[PET-OMat-S (machine-learned potential)] Cu3 Fe1 in P4/mmm, no. 123, +2.4% biaxial strain in (001), no Poisson relaxation (remark: doubtful): elastic strain energy = 10.96 meV per atom, mean in-plane stress (negative in compression) = 5.891 GPa
[DFT (PBE)] Ga1 In2 Sb3 in I-4m2, no. 119, +3% biaxial strain in (001), no Poisson relaxation: elastic strain energy = 15.22 meV per atom, mean in-plane stress (negative in compression) = 2.248 GPa
[DFT (PBE)] C8 Si7 Ta1 in R3m, no. 160, uniaxially strained by +1.6% along [0001]: elastic strain energy = 4.034 meV per atom, uniaxial normal stress (compression negative) = 7.411 GPa
[PET-OMAD-S (machine-learned potential)] O4 Ti1 W1 in I-4m2, no. 119, [100], [001] shear strain component = +1.2%: elastic strain energy = 0.009 meV per atom, τ_shear = 0.471 GPa
[DFT-LDA] ordered HgSe0.5Te0.5 in R3m, no. 160, +1% isotropic strain within the (10-10) plane: elastic strain energy = 1.170 meV per atom, mean in-plane stress (negative in compression) = 0.622 GPa
[rigid-ion Morse (force field)] ilmenite ZnSnO3, +0.5% isotropic strain within the (0001) plane: elastic strain energy = 0.610 meV per atom, mean in-plane stress (negative in compression) = 1.729 GPa
[DFT (PBE)] HfZr2SnO8 in Amm2, +1% biaxial strain in the (010) plane: elastic strain energy = 1.252 meV per atom, mean in-plane stress (negative in compression) = 1.946 GPa
[GFN1-xTB (tight binding)] Ge9 Si2 Sn1 in Cm, no. 8, +4.5% [010] uniaxial strain, lateral dimensions fixed: elastic strain energy = 16.24 meV per atom, uniaxial normal stress (compression negative) = 4.450 GPa
[DFT (PBE)] w-BN in P63mc, +3% biaxial strain in the (0001) plane, other dimensions held: elastic strain energy = 32.43 meV per atom, mean in-plane stress (negative in compression) = 27.47 GPa
[PET-OMAD-S+D3(BJ) (machine-learned potential)] Bi6 Se1 Te5 in P3m1, no. 156, uniaxially strained by +2% along [1-100]: elastic strain energy = 0.844 meV per atom, uniaxial normal stress (compression negative) = 0.457 GPa
[DFT-LDA] As1 Nb1 in I41md, no. 109, -1% isotropic strain within the (110) plane: elastic strain energy = 4.568 meV per atom, mean in-plane stress (negative in compression) = -4.444 GPa
[MACE-MPA-0 (machine-learned potential)] Zr3O in P6322, -1.5% uniaxial strain along [11-20]: elastic strain energy = 1.924 meV per atom, uniaxial normal stress (compression negative) = -2.183 GPa
[DFT (PBEsol)] Li2 O5 Sn2 in Ccc2, no. 37, +1.5% [010] uniaxial strain, lateral dimensions fixed: elastic strain energy = 0.833 meV per atom, uniaxial normal stress (compression negative) = 1.598 GPa
[PET-OMAD-S (machine-learned potential)] CdHgZr2S6 in R32, -1.6% biaxial strain in the (0001) plane: elastic strain energy = 4.657 meV per atom, mean in-plane stress (negative in compression) = -2.087 GPa
[DFT (PBE)] cubic perovskite CsMgF3, +0.8% isotropic strain within the (001) plane: elastic strain energy = 0.592 meV per atom, mean in-plane stress (negative in compression) = 0.761 GPa
[rigid-ion Morse (force field)] Mg1 O3 Zn2 in Cm, no. 8, -1.6% isotropic strain within the (001) plane: elastic strain energy = 3.364 meV per atom, mean in-plane stress (negative in compression) = -2.959 GPa
[DFT (PBEsol)] Hf1 O6 Pb2 Ti1 in I4/m, no. 87, +1.6% isotropic strain within the (001) plane: elastic strain energy = 5.675 meV per atom, mean in-plane stress (negative in compression) = 4.649 GPa
[DFT-LDA] ordered Sn0.25Ge0.75S in C2/m, no. 12, -3% isotropic strain within the (001) plane: elastic strain energy = 13.36 meV per atom, mean in-plane stress (negative in compression) = -3.313 GPa
[rigid-ion Morse (force field)] Mg4SnSiO8 in P3m1, +1.5% uniaxial strain along [0001]: elastic strain energy = 1.828 meV per atom, uniaxial normal stress (compression negative) = 3.359 GPa
[EAM (force field)] L12 Ni3Fe, +2.4% isotropic strain within the (001) plane: elastic strain energy = 4.954 meV per atom, mean in-plane stress (negative in compression) = 2.593 GPa
[PW91] GaSe, sheet, +1% uniaxial strain along a shortest lattice vector: elastic strain energy = 0.527 meV per atom, σ2D (uniaxial, tensile positive) = 0.641 N/m
[DFT (PBE)] O3 Sr1 Ti1 in R3m, no. 160, +2.25% biaxial strain in (11-20), no Poisson relaxation (remark: doubtful: the cells may differ in a second way, such as a distortion that only some of them made, so their differences needn't come from the stated change): elastic strain energy = 10.44 meV per atom
[DFT-LDA] BaPbHf2O6 in P4/mmm, -2% biaxial strain in the (001) plane: elastic strain energy = 16.10 meV per atom, mean in-plane stress (negative in compression) = -9.692 GPa
[PET-MAD-S 1.6+D3(BJ) (machine-learned potential)] Sb2 Se2 Te1 in R-3m, no. 166, +2% isotropic strain within the (0001) plane: elastic strain energy = 4.870 meV per atom, mean in-plane stress (negative in compression) = 1.344 GPa